Computed values

compound; symmetry; system; functional; remark; result
TiSi2 (titanium disilicide); Fddd; at stoichiometry, cell setting with a < b < c; r2SCAN + transition-state theory with r2SCAN vibrations; "this method missed its lab check on diffusion in compounds; leaves out a mechanism that could be faster; a lower path may exist"; "E_a of the formula-unit net-transport diffusivity (not tracer) at 300 °C, ∥ b 4.91 eV; lg(D_∥b/(cm²/s)) for net, non-tracer transport of complete formula units, T = 100 °C -64.4; lg(D_∥b/(cm²/s)) for net, non-tracer transport of complete formula units, T = 300 °C -41.2; lg(D_∥b/(cm²/s)) for net, non-tracer transport of complete formula units, T = 400 °C -34.8; pre-exponential factor of the net-transport (non-tracer) diffusion coefficient of whole formula units along the b axis 90 cm²/s; activation volume of the effective mass-transport diffusion coefficient of complete formula units, non-tracer, ∥ b 0.80 atomic volumes"
pair of neutral Ba and Re atoms in vacuum; -; pair energy minus the sum of the isolated-atom energies, lowest state found; scalar-relativistic ωB97M-V; "not checked against measurements; lacks spin-orbit coupling, which matters here"; "interaction energy at a separation of 2 Å 2.442 eV; interaction energy at a separation of 2.2 Å 0.395 eV; interaction energy at a separation of 2.4 Å -0.177 eV"